AlN(0001), with three F for every four top Al atoms, Cl atom (bonded to Mo; one of 2 alike) of intact adsorbed MoO2Cl2, coverage 1.00 per nm²
functional: r2SCAN+rVV10
remark: the slab has an unscreened polarization field; a bond of the surface opens
bond length Cl-Mo: 2.22 Å
height above the adsorbate-free surface's top heavy atom: 2.6 Å